compound	method	remark	result
orthorhombic Sr₃Sn₂O₇(100)/cubic GaAs(100) stack	r²SCAN+rVV10	-	ideal work of separation 1.06 J/m2; shortest interatomic distance across the interface 1.92 Å; interface dipole barrier -2.72 eV
β′-TaRu(110)/TiSi₂(010) (Cmcm) stack, lattice match 2	r²SCAN+rVV10	-	ideal work of separation 4.69 J/m2; shortest interatomic distance across the interface 2.41 Å; Φ(TaRu) − Φ(TiSi₂) -0.587 eV
tetragonal KrF₂(101)/trigonal CaZn₂P₂(101̄1) stack	r²SCAN+rVV10	-	ideal work of separation 5.40 J/m2; shortest interatomic distance across the interface 1.60 Å; interface dipole barrier 4.49 eV
Pm-3n Mo3Ga(111) on Fd-3m Ge(111)	r²SCAN+rVV10	this method failed a lab check: work of separation	ideal work of separation 3.68 J/m2
rhombohedral NaScO₂(0001)/hexagonal ZnO(0001)A stack, lattice match 2	r²SCAN+rVV10	-	ideal work of separation 1.70 J/m2; shortest interatomic distance across the interface 2.03 Å; interface dipole barrier -3.57 eV
4H-CdBr₂(0001) [4H polytype]/rhombohedral Ge₄As₂Te₇(0001) stack	r²SCAN+rVV10	-	ideal work of separation 0.242 J/m2; shortest interatomic distance across the interface 4.00 Å; interface dipole barrier -0.0494 eV
tetragonal TiAl(101)/rhombohedral Y₆WO₁₂(101̄1) stack	r²SCAN+rVV10	this method failed a lab check: work of separation	ideal work of separation 2.33 J/m2
α-Ti₃SiC₂(0001)/orthorhombic SiS₂(100) stack	r²SCAN+rVV10	this method failed a lab check: work of separation	ideal work of separation 2.58 J/m2